r2SCAN run on monoclinic W₂VSi₃ in Cm, #8 finished: mean distance from the V site to its 10 nearest neighbours = 2.683 Å